Simulation summary

Crystal & Symmetry & System & Theory & Remark & Result \\
\hline
Pd9Sn2Bi & P4/mmm & Cd substituting for Sn, 25% Cd & TM & doubtful: the average over energy may be far from the value at the Fermi level itself, and can even change the other way & density of states N(E) averaged over approximately E$_{F}$ ± 0.4 eV 0.459 states/eV per atom \\
K$_{2}$RbI$_{3}$ & P-3m1 & - & GGA-PBEsol & - & hole effective mass (harmonic mean over directions) 1.009 m0; arithmetic mean of the Voigt and Reuss shear moduli 5.82 GPa; VRH Young's modulus 14.98 GPa; elastic tensor component C$_{11}$ 19.15 GPa; elastic tensor component C$_{12}$ 6.46 GPa \\
ordered Cd$_{0.8}$Zn$_{0.2}$S & Imm2 & (100) facet, thickness t = 4.0 Å & r²SCAN & - & E$_{surf}$ 0.39 J m-2 \\
Sn$_{2}$RbCsO$_{3}$ & R-3m & $\mathrm{P_{O}}$ center, 1 of 12 replaced & HSE & - & computed max. energy gap near E$_{F}$ 0.803 eV; maximum local spin moment 0.162 μB \\
SnLa & P2$_{1}$/m & - & MACE-MPA-0 (machine-learned potential) & - & arithmetic mean of the Voigt and Reuss shear moduli 24.61 GPa; VRH Young's modulus 64.09 GPa; Poisson's ratio (Voigt–Reuss–Hill average) 0.302; aggregate compressional wave velocity V$_{P}$ 3.614 km s⁻¹; transverse sound velocity v$_{t}$ of the polycrystalline aggregate 1.924 km s⁻¹; Debye temperature from elastic constants 201.2 K \\
Cs5HF4 & I4/m & neutral H interstitial, 30-atom cell & DD-RSH-CAM & - & computed HOMO-LUMO energy gap ΔE$_{HL}$ 3.271 eV; total magnetic moment per cell 1 μB; maximum local spin moment 0.035 μB \\
AlRuCrHf & F-43m & neutral $\mathrm{V_{Al}}$ center, simulation box of 32 atoms & LDA & - & maximum local spin moment 2.796 μB \\
alpha-CaB$_{2}$H$_{8}$ & Fddd & neutral $\mathrm{Li_{i}}$ center, 44 atoms per supercell, pure elements as reference & HSE & doubtful: it includes the strain energy of another functional's geometry & formation energy 1.32 eV \\